Simulation summary

Formula	Case	Functional	Remark	Result
6-atom Rh cluster on a free-standing MoS2 monolayer with 1/16 of the top-layer S atoms removed	lowest-energy isomer identified, without surface reaction	r2SCAN+rVV10	this method missed its lab check; rests on an intact structure that is metastable against reacting with the surface; the program warned about an electronic state	formation energy per atom relative to the bulk metal 1.66 eV; average binding energy per atom of the supported cluster, free-atom reference (positive = bound) 4.13 eV
cluster of 5 Mo atoms on the bare monoclinic HfO2(-111) surface	lowest-energy isomer identified, without surface reaction	r2SCAN+rVV10	this method missed its lab check	formation energy per atom relative to the bulk metal 2.44 eV; average binding energy per atom of the supported cluster, free-atom reference (positive = bound) 3.55 eV; reaction energy for dissociation into adsorbed fragments of 3 and 2 atoms 3.10 eV
Ni_4 on the α-cristobalite SiO2(101) surface, surface F concentration 4.9 nm⁻²	lowest-energy isomer identified, without surface reaction	DFT (PBEsol)	the same calculation in r2SCAN+rVV10 missed its lab check	formation energy per atom relative to the bulk metal 2.58 eV; average binding energy per atom of the supported cluster, free-atom reference (positive = bound) 2.88 eV
a 3-atom Co cluster on Si(111), with one CH3 on each top Si atom	lowest form found, unreacted with the surface	rev-vdW-DF2	the same calculation in r2SCAN+rVV10 missed its lab check; may include a change of the surface itself; an atom lies within the surface; the flat form isn't level	formation energy per atom relative to the bulk metal 1.43 eV; average binding energy per atom of the supported cluster, free-atom reference (positive = bound) 3.74 eV